Calculations on the band of the Si-O stretch of OH bonded to Si (mixed with the bend of OH bonded to Si; motion of the slab's own bonds; the lower in wavenumber of 2 such; one mode per cell) at the reacting site before the step O-MoCl4* + SiH4 → O-MoHCl3* + SiH3Cl (earlier: MoCl5 binds at O-H and loses Cl as HCl) on low-cristobalite SiO2(101) (single-silanol coverage: 4.9 nm⁻²) (lateral cell size 1.6 nm²) with rev-vdW-DF2 yield a ⟨d⟩ of the stretching bonds of 1.638 Å.